Computed values

compound	system	functional	remark	net Mo growth per cycle at 400 °C [atoms/nm²]
molybdenum thermal ALD on Mo(110), precursor MoOF4, second reactant NH3, third reactant H2	doses: 10 Pa for 2 s then 100 Pa for 10 s then 100 Pa for 10 s, with 5 s purges	a mean-field microkinetic model on optB88-vdW//rev-vdW-DF2 (worse than guessing on published processes)	this model missed its lab check; saturation is unsure, as dense layers rebuild the surface; self-limited growth, with solid Mo2N favoured	1.2